Simulation summary

DD-RSH-CAM run on zinc-blende CdS, substitutional Mo on the Cd site finished: emission width at 300 K (hole capture at charge +1) = 0.46 eV
HSE06 hybrid DFT run on rhombohedral LiNbO₃ (R3c, No. 161), substitutional H on the O site (remark: this method missed its lab check on levels) finished: emission width at 300 K (hole capture at charge 0) = 0.75 eV
DD-RSH-CAM run on wurtzite AlN (P63mc), interstitial W (remark: a lower state may be missing; this method missed its lab check on levels) finished: emission width at 300 K (hole capture at charge +1) = 0.58 eV
DD-RSH-CAM run on Al1 As1, substitutional Nb on the Al site finished: emission width at 300 K (electron capture at charge +1) = 0.24 eV
DD-RSH-CAM run on zinc-blende GaAs (F-43m), Nb on Ga's site finished: emission width at 300 K (electron capture at charge +1) = 0.20 eV
HSE06 hybrid DFT run on cubic Y₂O₃, substitutional Ce on the Y site, lattice site of multiplicity 8 and Wyckoff letter a, bonded to 6 O, bond lengths averaging 2.28 Å (remark: not checked against measurements) finished: emission width at 300 K (hole capture at charge 0) = 0.71 eV
HSE06 hybrid DFT run on 4H-SiC, B interstitial defect (remark: a lower state may be missing; this method missed its lab check on levels) finished: emission width at 300 K (electron capture at charge +2) = 0.46 eV
DD-RSH-CAM run on ferroelectric LiTaO₃ (R3c, No. 161), substitutional Mg on the Li site (remark: this method missed its lab check on levels) finished: emission width at 300 K (hole capture at charge 0) = 0.69 eV
DD-RSH-CAM run on beta-Si₃N₄ (P6₃/m, No. 176), substitutional Zr on the Si site finished: emission width at 300 K (hole capture at charge -1) = 0.70 eV
DD-RSH-CAM run on ceria (CeO2) (Fm-3m), interstitial H (remark: not checked against measurements) finished: emission width at 300 K (hole capture at charge 0) = 0.65 eV
DD-RSH-CAM run on B-Ta₂O₅, substitutional Al on the Ta site finished: emission width at 300 K (electron capture at charge -1) = 0.88 eV
DD-RSH-CAM run on zinc-blende GeSi (F-43m), Co on Ge's site (remark: this method missed its lab check on levels) finished: emission width at 300 K (hole capture at charge -1) = 0.20 eV
DD-RSH-CAM run on rutile SnO₂, substitutional Cd on the Sn site (remark: a charge may not be stable) finished: emission width at 300 K (electron capture at charge -1) = 0.55 eV
HSE06 hybrid DFT run on ZrO2 (Pca21), Cr on Zr's site (remark: this method missed its lab check on levels) finished: emission width at 300 K (electron capture at charge 0) = 0.79 eV
DD-RSH-CAM run on monoclinic HfO₂ (P2₁/c, No. 14), substitutional Ir on the Hf site finished: emission width at 300 K (electron capture at charge 0) = 0.66 eV
HSE06 hybrid DFT run on wurtzite GaN (P63mc), Ir on Ga's site finished: emission width at 300 K (electron capture at charge +2) = 0.55 eV
DD-RSH-CAM run on Ga1 In1 O4 Zn1 (R3m, No. 160), substitutional Ca on the In site (remark: a lower state may be missing; this method missed its lab check on levels) finished: emission width at 300 K (electron capture at charge 0) = 0.67 eV
DD-RSH-CAM run on CdI2-type HfS₂, substitutional Ge on the Hf site (remark: a charge may not be stable) finished: emission width at 300 K (hole capture at charge -1) = 0.36 eV
HSE06 hybrid DFT run on α-Ga₂O₃ (R-3c, No. 167), Mo interstitial defect (remark: a lower state may be missing; the guest may have taken a host atom's site; this method missed its lab check on levels) finished: emission width at 300 K (hole capture at charge +3) = 0.68 eV
HSE06 hybrid DFT run on hexagonal CdSe, substitutional Ti on the Cd site (remark: this method missed its lab check on levels) finished: emission width at 300 K (electron capture at charge +2) = 0.35 eV
HSE06 hybrid DFT run on rhombohedral BaTiO₃, substitutional F on the O site (remark: this method missed its lab check on levels) finished: emission width at 300 K (hole capture at charge 0) = 0.74 eV
DD-RSH-CAM run on tungstenite (WS₂) (P6₃/mmc, No. 194), substitutional Mn on the W site (remark: this method missed its lab check on levels) finished: emission width at 300 K (electron capture at charge 0) = 0.21 eV
HSE06 hybrid DFT run on ordered In₀.₁₂₅Al₀.₈₇₅N (Cm, No. 8), substitutional Ru on the In site, ordered alloy finished: emission width at 300 K (hole capture at charge 0) = 0.57 eV
HSE06 hybrid DFT run on rutile GeO₂, substitutional N on the O site (remark: not checked against measurements) finished: emission width at 300 K (hole capture at charge -1) = 0.73 eV